Calculations on the gas-phase dissociative ionization e⁻ + Cu(thd) → Cu + thd⁺ (rearranged) + 2 e⁻ (thd: 2,2,6,6-tetramethyl-3,5-heptanedionato) with ωB97M-V//ωB97X-D3(BJ) (remark: not checked against measurements) yield a 0 K thermochemical limit for the reaction of 9.50 eV.
With r²SCAN+rVV10, we obtain for the etch step (*Si)2(*SiCl)Si• + XeF2(g) → (*Si)2(*SiCl)SiF + XeF(g) (the dangling bond taking F from XeF2) on Cl-Si(100) surface (2×1, 1 Cl on each dimer atom) (cell area 1.18 nm²) (remark: this method missed its lab check on barriers; no saddle was found; semilocal DFT tends to lower or remove radicals' barriers) an activation barrier with respect to the path's initial configuration of 0.00 eV and a largest forward energy span between any two states of the reaction profile, including desorption of 0.18 eV.
Calculations on c-[CH₂CH₂CH₂CHCH] adsorbed on CoSi₂(111) with Si termination with rev-vdW-DF2 yield a change in zero-point energy upon adsorption of 0.03 eV, a Bader charge on the adsorbate (net) of -1.04 e, a Δφ on adsorption at 1.12 nm² per adsorbate of -0.64 eV and an upper end of the adsorbate's harmonic vibrational spectrum of 2997 cm⁻¹.
Calculations on CCH₂CH₂CO* + O* → CCHCH₂CO* + OH* on Ru(0001) with rev-vdW-DF2 yield a carbon-hydrogen distance in the activated complex (bond being broken) of 1.44 Å, a r(H···O) of the newly forming bond in the transition structure of 1.33 Å, an abs(ν_imag) at the TS, rigid slab of 1547 cm⁻¹, a net QTAIM charge on the adsorbate in the transition state of -1.53 e and a ZPE(TS) − ZPE(reactant state) of -0.16 eV.
Calculations on the ligand transfer F* + Zn(CH3)2 → CH3* + ZnF(CH3), which hands CH3 to a top Hf atom (originally bonded to 5 F and 1 O) on amorphous HfO₂ (6.7 F nm⁻²) (1.19 nm² supercell) with transition-state theory on r²SCAN+rVV10 (remark: this method missed its lab check on barriers; a higher saddle may lie on the way; a lower path may exist; one patch of a glass that a learned potential made; the barrier may be largely the molecule's release from another site; the products lie above the transition state; the surface is metastable, as it has a lower form) yield a log10(rate/s⁻¹) per free site, from the gas at 1 Torr and 150 °C of -1.8, a log10(rate/s⁻¹) per free site, from the gas at 1 Torr and 250 °C of -1.2, a log10(rate/s⁻¹) per free site, from the gas at 1 Torr and 350 °C of -0.7, a log10 of the rate constant (s⁻¹) from the adsorbed state at 150 °C of -1.4, a log10 of the rate constant (s⁻¹) from the adsorbed state at 250 °C of 1.4 and a log10 of the rate constant (s⁻¹) from the adsorbed state at 350 °C of 3.3.
With r²SCAN on r²SCAN+rVV10 geometries, we obtain for a surface O atom (bonded to 2 Zn, and to Hf of the adsorbate; 0.6 Å above the adsorbate-free surface's top heavy atom) beside the adsorbed product of the step Hf(NEtMe)4 → Hf(NEtMe)3* + NEtMe* on clean wurtzite ZnO(101̄0) (adsorbate coverage of 0.75 per nm²) (remark: the product may have lower forms) a Bader atomic charge q(O) in the electronic ground state of -1.25 e and an atoms-in-molecules (AIM) charge on O with the core vacancy present and its charge counted of -0.78 e.
Calculations on substitutional Fe on the In site (FeIn) in cubic In₂O₃ (In sublattice position coordinated by 6 O atoms, mean separation 2.18 Å, total spin magnetization 3 μB (charge state +2), 4 μB (charge state +1), metastable state of the +1 defect) with HSE06 + one-dimensional multiphonon theory (remark: a lower electronic state was found; the carrier changes its orbital on the way; the host also self-traps holes; the repulsion is overstated; such values missed their lab check badly, and real capture can be far faster) yield a direct nonradiative multiphonon hole capture cross section at T = 300 K, initial charge state +1 of 2.4e-21 cm², a direct nonradiative multiphonon hole capture cross section at T = 150 K, initial charge state +1 of 2.2e-23 cm², a direct nonradiative multiphonon hole capture cross section at T = 450 K, initial charge state +1 of 2.3e-20 cm², a direct multiphonon rate coefficient for hole capture at T = 300 K into the defect with initial charge q = +1 of 1.3e-14 cm³/s and an apparent activation energy Eσ for hole capture at charge +1, from the cross-section near 300 K of 0.16 eV.
Calculations on wurtzite Al₀.₆₇Sc₀.₃₃N co-doped with Zn (8.33% of cation sites) and Ti (8.33% of cation sites) (zero stress, one Al₂₄Sc₁₆Ti₄Zn₄N₄₈ special quasirandom structure (SQS)) with DFT-r2SCAN yield an ε⊥^S (static, E ⊥ c) of 10.47 and a static dielectric constant along c at fixed strain of 15.71.
Calculations on a Zn atom (bonded to 4 O at 1.88 to 1.99 Å) in amorphous indium gallium zinc oxide with an atomic ratio of In:Ga:Zn = 1:1:2 (quenched structure 6, no defects) with LAK on r²SCAN geometries (remark: such values missed their lab check; a learned potential made the glass; the sign means little, as η is near 1) yield a ⁶⁷Zn quadrupole coupling constant (C_Q) of -19.7 MHz.
Calculations on a 6-atom Ti cluster on monolayer 1T-HfS2 (lowest form found, unreacted with the surface) with HSE06+D3(BJ)//r²SCAN+rVV10 (remark: the same calculation in r2SCAN+rVV10 missed its lab check; the program warned about an electronic state; its magnetic state differs between methods) yield an energy released per atom when isolated adatoms aggregate into the cluster (positive if exothermic) of -0.15 eV, an E_bind per atom, free-atom reference (positive = stable) of 3.84 eV and an energy to split into supported clusters of 4 and 2 atoms of 0.28 eV.
Calculations on the gas-phase dissociative electron attachment e⁻ + Pt(CO)2(NCMe) → Pt(CO)(NCMe)⁻ + CO (NCMe: acetonitrile) with B2GP-PLYP-D3(BJ)//ωB97X-D3(BJ) (remark: not checked against measurements) yield a 0 K thermochemical limit for the reaction of 0.24 eV.
Calculations on the etch step *TiF + HF(g) → *TiF-F + H (on 1 O) (HF splitting its H-F bond; once the site has reacted with 1 HF) on bare tetragonal SrTiO3(001), TiO2-ended (1.21 nm² cell) with transition-state theory on RPBE//r²SCAN+rVV10 (remark: not checked against measurements; a barrierless path may exist; a higher saddle may lie on the way; a lower path may exist; a surface atom is also pulled from its site) yield a log10(rate/s⁻¹) per free site, from the gas at 1 Torr and 250 °C of -1.5, a log10(rate/s⁻¹) per free site, from the gas at 1 Torr and 600 °C of -0.1, a log10 of the rate constant (s⁻¹) from the adsorbed state at 25 °C of -0.1, a log10 of the rate constant (s⁻¹) from the adsorbed state at 250 °C of 5.4 and a log10 of the rate constant (s⁻¹) from the adsorbed state at 600 °C of 8.3.
With harmonic transition-state theory on r²SCAN+rVV10//rev-vdW-DF2, we obtain for the reaction cyclo[CH(Si)CHCHCHCH]* → (Cp)* + Si* on Si-terminated Mo3Si(110) (remark: the same calculation in rev-vdW-DF2 missed its lab check on barriers) a log₁₀ of the forward rate constant kf (s⁻¹) at 200 °C of 9.8, a log₁₀ of the forward rate constant kf (s⁻¹) at 300 °C of 10.3, a log₁₀ of the forward rate constant kf (s⁻¹) at 400 °C of 10.6 and a common logarithm of the rate constant of the back reaction in s⁻¹ per site, at 300 °C and unit coverages of 7.2.
With PBE0-D3(BJ)//ωB97X-D3(BJ), we obtain for the reactant complex of the gas-phase ligand exchange Pt(MeCp)(CH3)3 + AlH3 → PtH(MeCp)(CH3)2 + AlH2(CH3) (singlet) (remark: not checked against measurements) a relative enthalpy ΔH at 298 K (isolated reactants taken as zero) of -83.8 kJ/mol.
Calculations on benzaldehyde adsorbed on amorphous Si3N4 with 4.3 NH2 and 4.3 NH per nm² (coverage 0.86 per nm², intact) with rev-vdW-DF2//r²SCAN+rVV10 (remark: not checked against measurements; one small patch, and a learned potential made the glass; the surface is metastable, as it has a lower form; at best metastable, as a reacted form is lower in r2SCAN+rVV10) yield an adsorption energy (negative if bound) of -0.71 eV.
With optB88-vdW//rev-vdW-DF2, we obtain for Ti(cyclo[CCHCHCHCH])Cl3 adsorbed on Al-terminated Al3Ti(110) (remark: the same calculation in rev-vdW-DF2 missed its lab check) a formation energy referenced to solid Ti and gas-phase CH₄, HCl and H₂ of -0.42 eV.
Calculations on a Zn atom (neighbours O at 1.91, 1.94 and 2.00 Å; H at 1.71 Å; nearest metal Ga at 2.86 Å; 1.71 Å from the defect) at an O vacancy holding two H (charge +2; as one H on metal and a hydroxyl; the missing O was bonded to 1 Ga and 3 Zn; nearest metals Zn at 1.8 Å, Zn at 1.9 Å, Zn at 2.1 Å, Ga at 2.4 Å and In at 3.4 Å) in amorphous indium gallium zinc oxide with an atomic ratio of In:Ga:Zn = 1:2:1 with DFT-r2SCAN (remark: not checked against measurements; a learned potential made the glass; without the cell's charged background, about 0.2 eV higher per unit of positive charge; with the core hole its sign may differ) yield an initial-state ΔBE(Zn 1s) vs. the Zn mean in the defect-free film of 0.72 eV and an initial-state Zn 1s core-level binding energy shift relative to the same atom in the defect-free structure of 0.96 eV.
Calculations on slip by 1/6[11-2] on (111) in ZnSe (space group F-43m) (in the glide set, under 3% tensile strain along the plane's normal, counting the work against that constant stress) with DFT-r2SCAN yield a modulus of the Burgers vector for this slip of 2.313 Å.
Calculations on Zn at the Σ9 (114)[1-10] symmetric tilt grain boundary in bcc Mo (substituting on the most compressed Mo site, one solute atom per 0.84 nm²) with DFT-r2SCAN (remark: this method missed its lab check) yield an E_seg relative to a substitutional site in bulk Mo (negative if bound) of -0.73 eV.
Calculations on HCHO on a (2×2)-O overlayer at fcc hollows on Ir(111), θ_O = 1/4 ML (coverage 0.98 × 10¹⁴ cm⁻², molecular state) with r²SCAN+rVV10 (remark: at best metastable, as a reacted form is lower in r2SCAN+rVV10) yield an E_def,surf of 0.19 eV, a ΔE_def of the adsorbate of 2.12 eV, an interaction energy between the deformed adsorbate and the deformed surface of -3.38 eV, a nonlocal correlation contribution to the adsorption energy (dispersion) of -0.30 eV, a change in zero-point energy upon adsorption of 0.11 eV and a highest normal-mode wavenumber of the adsorbate in the harmonic approximation of 3095 cm⁻¹.
With HSE06-D3(BJ)//r²SCAN+rVV10, we obtain for the ligand transfer Cl* + CF3COOH → CF3COO* + HCl, which hands CF3COO to a top Cu atom (originally bonded to 3 Cl) on CuCl(110) facet (1.60 nm² supercell) (remark: not checked against measurements; the whole slab distorted, so it may not be the real surface) a ΔE_ads before reaction (negative if bound) of -0.63 eV and a ΔEr between separated reactants and separated products, surface in its lowest-lying structure found of 1.04 eV.
With r²SCAN with HSE06 band edges, we obtain for substitutional Hf on the Zr site (HfZr) in polar orthorhombic ZrO₂ (remark: a further charge may be stable) a lower end of the stable charge-state range of 0.00 e.
With r²SCAN-D4//ωB97X-D3(BJ), we obtain for the gas-phase dissociation SnCl3(acac) → SnCl3 + acac (acac: acetylacetonato) (remark: not checked against measurements) a 0 K bond dissociation energy of 2.99 eV.
With LAK on r²SCAN geometries, we obtain for an O atom (bonded to 2 In, 1 Ga and 1 Zn at 2.01 to 2.19 Å) in amorphous InGaZnO₄ quenched at 3 K/ps (quenched structure 4, no defects) (remark: such values missed their lab check; a learned potential made the glass) a C_Q(¹⁷O) of 2.03 MHz.